First-principles data

ordered Sn0.5Ge0.25Si0.25 [Pmm2] ((001) in-plane biaxial strain of +0.5%) was studied in DFT (LDA), where its length of lattice vector a equals 4.213 angstrom, its b-axis length equals 4.266 angstrom, its cell parameter along the c axis equals 6.001 angstrom, its calculated density equals 5.206 g/cm³, its nearest-neighbor distance averaged over all atoms equals 2.533 angstrom and its shortest bond length from Sn to its first coordination sphere equals 2.580 angstrom. Sn2GeSiO8 [Pm] ((001) in-plane biaxial strain of +1.5%) was studied in DFT-PBEsol, where its length of lattice vector a equals 4.571 angstrom, its b-axis length equals 3.060 angstrom, its cell parameter along the c axis equals 9.010 angstrom, its calculated density equals 6.142 g/cm³, its nearest-neighbor distance averaged over all atoms equals 1.905 angstrom and its shortest bond length from O to its first coordination sphere equals 1.754 angstrom. Within DFT-PBEsol, Zn5S3Se2 [R3m] is found to have a length of lattice vector a of 3.862 angstrom, a cell parameter along the c axis of 47.46 angstrom, a calculated density of 4.722 g/cm³, a nearest-neighbor distance averaged over all atoms of 2.340 angstrom, a shortest bond length from S to its first coordination sphere of 2.312 angstrom and a distance from S to its farthest first-shell neighbor of 2.346 angstrom. Within DFT-PBE, zinc(II) sulfide [P3m1] ((0001) in-plane biaxial strain of -1.2%) is found to have a length of lattice vector a of 3.804 angstrom, a cell parameter along the c axis of 50.69 angstrom, a calculated density of 4.076 g/cm³, a nearest-neighbor distance averaged over all atoms of 2.342 angstrom, a shortest bond length from S to its first coordination sphere of 2.342 angstrom and a distance from S to its farthest first-shell neighbor of 2.358 angstrom. As measured, unstrained ZnS (wurtzite, P63mc) has a density of 4.03 g/cm³. ordered Ge2.5Si0.5N4 [F-43m] was studied in DFT-PBE, where its length of lattice vector a equals 8.225 angstrom, its calculated density equals 6.008 g/cm³, its nearest-neighbor distance averaged over all atoms equals 1.899 angstrom, its shortest bond length from Si to its first coordination sphere equals 1.828 angstrom and its distance from Si to its farthest first-shell neighbor equals 1.828 angstrom. Co3NiSi8 [Cmmm] was studied in DFT-PBEsol, where its length of lattice vector a equals 7.517 angstrom, its b-axis length equals 10.65 angstrom, its cell parameter along the c axis equals 3.764 angstrom, its calculated density equals 5.070 g/cm³, its nearest-neighbor distance averaged over all atoms equals 2.293 angstrom and its shortest bond length from Co to its first coordination sphere equals 2.287 angstrom. HfTaN2 [P-6m2] was studied in DFT-PBE, where its length of lattice vector a equals 3.043 angstrom, its cell parameter along the c axis equals 5.571 angstrom, its calculated density equals 14.40 g/cm³ and its nearest-neighbor distance averaged over all atoms equals 2.228 angstrom. Pt3Pd5 [Cmm2] was studied in DFT-PBEsol, where its length of lattice vector a equals 5.494 angstrom, its b-axis length equals 7.770 angstrom, its cell parameter along the c axis equals 5.500 angstrom, its calculated density equals 15.80 g/cm³, its nearest-neighbor distance averaged over all atoms equals 2.743 angstrom and its shortest bond length from Pd to its first coordination sphere equals 2.740 angstrom. A sheet of MoTe2 was studied in DFT-PBEsol, where its length of lattice vector a equals 3.483 angstrom, its nearest-neighbor distance averaged over all atoms equals 2.700 angstrom and its distance between the outermost atomic planes equals 3.605 angstrom. Within DFT-PBE, ordered CdS0.5Se0.5 [R3m] ((0001) in-plane biaxial strain of +1.5%) is found to have a length of lattice vector a of 4.352 angstrom, a cell parameter along the c axis of 83.11 angstrom, a calculated density of 4.909 g/cm³, a nearest-neighbor distance averaged over all atoms of 2.618 angstrom, a shortest bond length from Cd to its first coordination sphere of 2.572 angstrom and a distance from Cd to its farthest first-shell neighbor of 2.688 angstrom. Within DFT-r2SCAN, chalcopyrite zinc germanium diphosphide ((001) in-plane biaxial strain of -2%) is found to have a length of lattice vector a of 5.333 angstrom, a cell parameter along the c axis of 10.92 angstrom, a calculated density of 4.278 g/cm³, a nearest-neighbor distance averaged over all atoms of 2.323 angstrom, a shortest bond length from P to its first coordination sphere of 2.319 angstrom and a distance from P to its farthest first-shell neighbor of 2.336 angstrom. When unstrained ZnGeP2 (chalcopyrite, I-42d) is measured, a = 5.46, c = 10.76 Å and the density is 4.17 g/cm³. Sn2Mo2SSe7 [P3m1] ((11-20) in-plane biaxial strain of -0.8%) was studied in rev-vdW-DF2, where its length of lattice vector a equals 3.454 angstrom, its cell parameter along the c axis equals 25.80 angstrom, its calculated density equals 6.280 g/cm³, its nearest-neighbor distance averaged over all atoms equals 2.636 angstrom, its shortest bond length from Mo to its first coordination sphere equals 2.468 angstrom and its distance from Mo to its farthest first-shell neighbor equals 2.591 angstrom.